Calculated properties

## ordered AlP0.5Sb0.5 [Pmn2_1]
DFT-PBEsol results
heat of formation: -0.29 eV per atom

## zinc silicon diarsenide [R3m], +1% biaxial strain in the (11-20) plane
DFT-PBEsol results
volume per atom: 21.8 A^3/atom

## FeLuBa2O6 [Fm-3m]
AM05 results
remark: not the ground state; doubtful: the gap is so narrow that the bands may be inverted
directionally averaged hole effective mass (harmonic mean): 1.940 m_0

## K2MgGeSe4 [I-42m]
DFT-r2SCAN results
a: 8.068 Å
c lattice constant: 6.675 Å
crystal density: 3.753 g/cm³
average nearest-neighbour interatomic distance: 2.649 Å
minimum distance from Mg to its nearest neighbors: 2.612 Å
distance from magnesium to the furthest atom in its first coordination sphere: 2.612 Å

## CdNa2SSe [Cm]
DFT-PBEsol results
remark: doubtful
ε(0): 11.8

## Ga3Al4P6Bi [R3m]
DFT-HSE06 results
computed band gap: 0.00 eV

## ordered Na2InP0.5Sb0.5 [Amm2]
MS1 results
remark: doubtful: it includes the strain energy of another functional's geometry
heat of formation: -0.17 eV per atom

## Al2CaBa2As4 [C2/m]
OFR2 results
heat of formation: -1.07 eV per atom